First-principles data

rMS-RPBEl run on Pt₂NiTe₆ (R3̄) finished: formation energy from the elements = -0.38 eV per atom
LAK run on CdAl4P4Te (R3m) (remark: doubtful: it includes the strain energy of another functional's geometry) finished: formation energy from the elements = -0.60 eV per atom
DFT-r2SCAN run on MoPt6Zn (P4/mmm) finished: formation energy from the elements = -0.36 eV per atom
optB88-vdW run on Y2RuZn2 (I4/mmm) (remark: doubtful: it includes the strain energy of another functional's geometry) finished: formation energy from the elements = -0.37 eV per atom
DFT-PBEsol run on Ag₃Au₂Mg₃ (P6̄2m) finished: formation energy from the elements = -0.33 eV per atom
DFT-PBEsol run on Pb₂SnSiO₈ (C2/m) finished: formation energy from the elements = -1.46 eV per atom
MACE-MPA-0 (machine-learned potential) run on Mo₄WC₅ (P6̄m2) finished: formation energy from the elements = -0.10 eV per atom
DFT (LDA) run on Sc₂MgSe₄ (I4̄2m) finished: formation energy from the elements = -1.32 eV per atom
r2SCAN+SOC run on V₂ZrC₂ (Immm) finished: formation energy from the elements = -0.79 eV per atom
MACE-MPA-0 (machine-learned potential) run on Co₅V (Cmmm) finished: formation energy from the elements = -0.07 eV per atom
PET-OMat-S (machine-learned potential) run on BaSrCuAg (F-43m) finished: formation energy from the elements = -0.09 eV per atom
DFT-r2SCAN run on ZnGdAsO (R3̄m) (remark: doubtful: it includes the strain energy of another functional's geometry) finished: formation energy from the elements = -2.01 eV per atom
DFT (LDA) run on RhAlMo₂ (P4/mmm) finished: formation energy from the elements = -0.26 eV per atom
MACE-MPA-0 (machine-learned potential) run on GeSi₆C (P4̄2m) finished: formation energy from the elements = 0.18 eV per atom
DFT-PBEsol run on AgHI₂ (I4/mcm) finished: formation energy from the elements = -0.10 eV per atom
DFT-r2SCAN run on Cu2CdSnTeS3 (Cm) finished: formation energy from the elements = -0.45 eV per atom
PET-OMAD-S (machine-learned potential) run on V₃ZrCN₃ (Amm2) finished: formation energy from the elements = -1.15 eV per atom
DFT-r2SCAN run on MgRbSbBr₆ (P312) finished: formation energy from the elements = -1.44 eV per atom
DFT-PBEsol run on Zn7Se4S2Te (Cm) finished: formation energy from the elements = -0.66 eV per atom
r2SCAN+SOC run on CaAuZn2Pb (I4mm) finished: formation energy from the elements = -0.39 eV per atom
DFT-r2SCAN run on Hf₄P (Pm3̄m) finished: formation energy from the elements = -0.27 eV per atom
revTPSS run on TaZr₂N₃ (Immm) (remark: doubtful: it includes the strain energy of another functional's geometry) finished: formation energy from the elements = -1.56 eV per atom
DFT-r2SCAN run on CsK2Bi (Fm-3m) finished: formation energy from the elements = -0.53 eV per atom
PET-OMAD-S (machine-learned potential) run on AlGa₂In₂Sb₅ (Imm2) finished: formation energy from the elements = -0.10 eV per atom
DFT (LDA) run on Ti3In (Pmmn) (remark: doubtful: it includes the strain energy of another functional's geometry) finished: formation energy from the elements = -0.16 eV per atom
vdW-DF-C09 run on Sr₃BaO₃ (R3m) finished: formation energy from the elements = -2.42 eV per atom
DFT-PBEsol run on MoWSi₂ (Imm2) finished: formation energy from the elements = -0.25 eV per atom
BEEF-vdW run on Bi₃O₄I (P4/mmm) finished: formation energy from the elements = -1.24 eV per atom
MS2 run on Ti4Ni3PtGe4 (P-43m) (remark: doubtful: it includes the strain energy of another functional's geometry) finished: formation energy from the elements = -0.73 eV per atom
DFT-PBEsol run on GaNi₅As (P4/mmm) finished: formation energy from the elements = -0.32 eV per atom
SCAN+rVV10 run on Au₃Rb₂KCs₃Cl₃ (Cm) finished: formation energy from the elements = -1.27 eV per atom
rMS-RPBEl run on NiPtIrHf (Pmmm) finished: formation energy from the elements = -0.84 eV per atom